## Bi2S3Sb2Te3 (space group Cm), nanosheet, N = 2 layers
PBEsol+D3(BJ) results
E_vac − E_CBM: 4.7 eV

## Nb (space group Im-3m), Ta substituting for Nb, 1 in 32
PBE results
substitution energy E_sub: 0.0 eV

## CoPd(10-10) slab (space group R-3m), 3.8-Å-thick slab
PET-OMat-S (machine-learned potential) results
E_surf: 1.7 J m-2

## FeB-type HfSi(100) slab (space group Pnma), 10.2-Å-thick slab
LDA results
remark: doubtful: it includes the strain energy of another functional's geometry
E_surf: 2.9 J m-2